Computed values

InGaZnO$_4$ in a low-density amorphous state at 4.75 g/cm³, In atom (bonded to 5 O at 2.05 to 2.22 Å), non-defective cell, melt-quench realization 4 by r2SCAN with semicore states (remark: such values missed their lab check, which had only other elements; a learned potential made the glass; the sign means little, as η is near 1) => ¹¹⁵In C_Q 113 MHz